Computed values

At the rev-vdW-DF2 level, the band of the bend of GeH bonded to B, Ge and two Si (2 modes per cell) at the reacting site after the step BH3(g) → BH2* + H* (at the two atoms of one dimer (bare Ge and bare Ge)) on clean, 2×1-reconstructed (001) face of silicon (A_cell = 2.4 nm²) (remark: not checked against measurements; the product may have lower forms) shows an infrared intensity (per cell, field normal to the surface) of 0.2 km/mol.